β-silicon nitride in #176, C_Si–C_Si, charge +1, spin 1/2, about Cs symmetry, nucleus: N with 1 C at 1.46 Å and 1 Si at 1.79 Å, with the most spin / r²SCAN on HSE06 geometries / CQ(¹⁴N) -5.36 MHz / Voronoi atomic spin population ρ 0.781 electrons